{"compound": "Bi3GaS6", "space_group": "Cmc21", "system": "Bi on Ga's site", "method": "HSE06", "remark": "further charges may be stable", "transition level ε(2+/0) measured from the VBM [eV]": 0.64, "transition level ε(2+/0) measured down from the CBM [eV]": 1.50}
{"compound": "SrV3O7", "space_group": "Pnma", "system": "(100) surface, ending in 2 O over O", "method": "r2SCAN+U", "surface energy [J/m2]": 0.8}
{"compound": "AgMg2AlTe4", "space_group": "I-42m", "system": "neutral Al vacancy, Al-rich", "method": "r2SCAN+rVV10", "formation enthalpy [eV]": 3.8}
{"compound": "RbDyO₂", "space_group": "R3̄m", "system": "Mg substitutional on Dy", "method": "r2SCAN with HSE06 band edges", "remark": "4f levels left out", "transition level ε(0/1-) measured from the VBM [eV]": 1.18, "transition level ε(0/1-) measured down from the CBM [eV]": 3.89}
{"compound": "ThCr2Si2-type LaCo₂P₂(001) surface", "space_group": "I4/mmm", "system": "outermost layer a half layer of La, subsurface P", "method": "r2SCAN", "vacuum work function [eV]": 1.8}
{"compound": "CaAgF₃(001) surface", "space_group": "Pnma", "system": "outermost layer 2 F, subsurface F", "method": "r2SCAN", "offset of occupied surface levels above the VB edge [eV]": 0.14, "scalar surface stress ½ Tr f (positive if tensile) [N/m]": 1.1}
{"compound": "Ba₂Ni₂Si", "space_group": "R3̄m", "method": "r2SCAN+rVV10", "net magnetic moment μ [Bohr magnetons per atom]": 0.2}
{"compound": "NaLa₆OsI₁₂(101̄0) surface", "space_group": "R3̄", "system": "outermost layer I, subsurface I, I, La, I, La, I, I, La and NaOs", "method": "r2SCAN+rVV10", "slab ionization potential [eV]": 4.38, "scalar surface stress ½ Tr f (positive if tensile) [N/m]": -0.1}
{"compound": "LaRh2Sn4", "space_group": "Pnma", "system": "(101) surface, ending in Rh over Sn, half a plane of Sn, half a plane of Sn, Sn, Rh, Rh and Rh", "method": "r2SCAN", "vacuum work function [eV]": 4.2}
{"compound": "LaFe₂Ge₂(101) surface", "space_group": "I4/mmm", "system": "outermost layer a half layer of La, subsurface Fe", "method": "r2SCAN", "scalar surface stress ½ Tr f (positive if tensile) [N/m]": 0.4}
{"compound": "CuMg(SeO₄)₂(001) surface", "space_group": "P2₁/c", "system": "outermost layer O, subsurface O, Se, O and O", "method": "r2SCAN", "surface energy [J/m2]": 0.7}
{"compound": "orthorhombic YF₃", "system": "migration of the H interstitial, singly positive", "method": "CCSD(T) embedded in RPA+", "remark": "this method missed its lab check", "E_mig (within the (0 1 0) plane) [eV]": 0.39}
{"compound": "BiCuPdS3", "space_group": "P212121", "system": "(001) surface, ending in Cu over 2 S, from the bulk band edges", "method": "r2SCAN", "IP [eV]": 5.2}
{"compound": "U2Co2Al", "space_group": "P4/mbm", "system": "(100) surface, ending in Al over Co and, on the other side, ending in Co over U", "method": "r2SCAN", "surface energy averaged over both terminations [J/m2]": 1.69, "directionally averaged mean tensile surface stress f [N/m]": 1.8}
{"compound": "In₂Se₃", "space_group": "Imm2", "system": "interstitial H", "method": "r2SCAN+rVV10 with HSE06 band edges", "transition level ε(1+/0) measured from the VBM [eV]": 1.12, "transition level ε(1+/0) measured down from the CBM [eV]": 0.01}
{"compound": "Ca2CuZn2P3", "space_group": "P63/mmc", "system": "C on P's site, site 4f at 1/3 2/3 0.07, in the growth that favours it most", "method": "r2SCAN with HSE06 band edges", "defect formation energy at the valence band maximum (q = 0) [eV]": 2.02, "defect formation energy at the valence band maximum (q = -1) [eV]": 2.04}
{"compound": "diamond-cubic C", "system": "migration of the W interstitial, net charge 0", "method": "HSE06", "three-dimensional diffusion barrier [eV]": 4.22}
{"compound": "CuAl(201̄) surface", "space_group": "C2/m", "system": "outermost layer Al, subsurface Cu", "method": "r2SCAN", "outward displacement of the outermost Al atoms relative to the slab centre [Å]": -0.36}
{"compound": "monoclinic La₂SiO₅(101̄) surface", "system": "outermost layer O, subsurface O and La", "method": "r2SCAN", "surface energy [J/m2]": 0.7}
{"compound": "(GdₓLa₁₋ₓ)₂CuO₄ (x = 0.375)", "space_group": "I4/mmm", "system": "randomly substituted solid solution", "method": "r2SCAN", "average Gd–O nearest-neighbor distance [Å]": 2.28, "average La–O nearest-neighbor distance [Å]": 2.37}
{"compound": "wurtzite ZnO", "system": "O monovacancy", "method": "r2SCAN", "transition level ε(2+/0) measured from the VBM [eV]": 0.67}
{"compound": "Sr₂MgBiSb", "space_group": "Cmc2₁", "system": "Li substitutional on Mg", "method": "HSE06", "transition level ε(0/1-) measured from the VBM [eV]": 0.03, "transition level ε(0/1-) measured down from the CBM [eV]": 1.15}
{"compound": "LiRhIn₂(110) surface", "space_group": "Fm3̄m", "system": "outermost layer LiRhIn₂, subsurface LiRhIn₂", "method": "r2SCAN", "vacuum work function [eV]": 4.2}
{"compound": "MgTaN₂(101) surface", "space_group": "I4₁/amd", "system": "outermost layer MgN, subsurface TaN", "method": "r2SCAN", "surface energy [J/m2]": 2.0}
{"compound": "MgHg₂Se₃(010) surface", "space_group": "Imm2", "system": "outermost layer HgSe, subsurface MgSe, from the bulk band edges", "method": "r2SCAN+rVV10", "IP [eV]": 6.1}
{"compound": "Sr₂YAg₅S₆", "space_group": "C2/m", "system": "Li substitutional on Sr, in the growth limit that most favours this defect", "method": "r2SCAN with HSE06 band edges", "defect formation energy at the valence band maximum (q = 0) [eV]": 1.29, "defect formation energy at the valence band maximum (q = -1) [eV]": 1.35}
{"compound": "hexagonal Al₄SiC₄", "system": "C monovacancy, Wyckoff position 2b at (1/3, 2/3, 0.98), growth conditions that minimize the defect formation energy", "method": "r2SCAN with HSE06 band edges", "remark": "further charges may be stable", "defect formation energy at the valence band maximum (q = +2) [eV]": -0.87, "defect formation energy at the valence band maximum (q = +1) [eV]": 0.63, "defect formation energy at the valence band maximum (q = 0) [eV]": 2.37}
{"compound": "α-AlF3", "space_group": "R-3c", "system": "Ge on Al's site", "method": "r2SCAN with HSE06 band edges", "remark": "further charges may be stable", "transition level ε(1+/1-) measured from the VBM [eV]": 6.54, "transition level ε(1+/1-) measured down from the CBM [eV]": 3.97}
{"compound": "ZnInVF₆(001) surface", "space_group": "C2", "system": "outermost layer a half layer of In, subsurface 3 F", "method": "r2SCAN+U", "on-site magnetic moment μ of the outermost V atoms [Bohr magnetons]": 1.52}
{"compound": "Cu3Al", "space_group": "Pmmn", "system": "(010) surface, ending in 2 Cu over CuAl", "method": "r2SCAN", "vacuum work function [eV]": 4.6}
{"compound": "InWO4", "space_group": "P21/c", "system": "(001) surface, ending in O over O and InW, from the bulk band edges", "method": "r2SCAN+U", "electron affinity [eV]": 4.3}
{"compound": "Ag₂GaSbTe₄(112) surface", "space_group": "Fmm2", "system": "outermost layer 2 Te, subsurface GaTe and, on the other side, outermost layer Te, subsurface Sb", "method": "r2SCAN+rVV10", "surface energy averaged over both terminations [J/m2]": 0.38, "directionally averaged mean tensile surface stress f [N/m]": 0.4}